Simulation summary

Ni6CoMn in R-3m, at 4 GPa | LDA | DOS within ~0.2 eV of E_F: 1.457 states/eV per atom | electron spin polarization in an energy window around E_F: -23.09 % | maximum spin magnetic moment on a single atom: 2.771 Bohr magnetons
Pd3Pt3La2 in P-4m2, +1% biaxial strain in the (100) plane | PBEsol (remark: doubtful) | DOS within ~0.2 eV of E_F: 0.540 states/eV per atom
AgNi in P4/mmm, on the lattice of NiCu | RPBE (remark: doubtful) | DOS within ~0.2 eV of E_F: 0.896 states/eV per atom | electron spin polarization in an energy window around E_F: -25.80 %
AlGaW4C2 in P-6m2, on the lattice of Cr4GaAlC2 | PBEsol | DOS within ~0.2 eV of E_F: 0.447 states/eV per atom
TaSiC2 in P63mc, +2.25% biaxial strain in the (0001) plane | r2SCAN | DOS within ~0.2 eV of E_F: 0.315 states/eV per atom
cubic perovskite strontium molybdate(IV) | r2SCAN | DOS within ~0.2 eV of E_F: 0.359 states/eV per atom
ordered Zr0.5Ti0.5Ge in Pmma | PBEsol | DOS within ~0.2 eV of E_F: 0.488 states/eV per atom
VWO4 in Cmmm, +2.4% uniaxial strain along [100] | PBE | DOS within ~0.2 eV of E_F: 0.437 states/eV per atom | electron spin polarization in an energy window around E_F: 51.28 % | maximum spin magnetic moment on a single atom: 1.660 Bohr magnetons | elastic strain energy: 9.349 meV/atom | σ_uniaxial (tensile > 0): 11.75 GPa
AuNi3Sn4 in P2/m | RPBE | DOS within ~0.2 eV of E_F: 0.552 states/eV per atom
VTiGe2Si2 in C2, +2.4% shear strain between [010] and [100] | LDA | DOS within ~0.2 eV of E_F: 0.362 states/eV per atom
W3HfC2N2 in Pmm2 | revTPSS | DOS within ~0.2 eV of E_F: 0.443 states/eV per atom
Ni2Co2GeSi3 in Pm, -4.5% biaxial strain in the (100) plane, other dimensions held | PBEsol | DOS within ~0.2 eV of E_F: 0.314 states/eV per atom | elastic strain energy: 68.92 meV/atom | average in-plane stress (σ_xx + σ_yy)/2 (tensile > 0): -22.80 GPa